DFT results

VASP (PBEsol with hybrid band edges) gives niobium-doped WS2 with a dopant concentration of 10^18.4 cm⁻³, grown at 900 °C and anion share 0 (remark: an upper limit) a log₁₀ of the charge carried by compensating defects in e per cm³ of 12.

Our DFT code (r2SCAN) predicts that SiC (polytype 4H, dopant Al, dopant concentration 10^16.5/cm³, growth temp. 1200 °C, anion share 0.9) (remark: an upper limit) has a log₁₀ of the charge carried by compensating defects in e per cm³ of 12.

VASP (PBEsol) predicts that 800 °C-grown Ge with 10^18/cm³ Ga doping (remark: an upper limit) has a log₁₀ of the charge carried by compensating defects in e per cm³ of 12.

VASP (PBEsol with hybrid band edges) predicts that niobium-doped WSe2 with a dopant concentration of 10^20.7 cm⁻³, grown at 1100 °C and anion share 0.7 (remark: an upper limit) has a log₁₀ of the charge carried by compensating defects in e per cm³ of 12.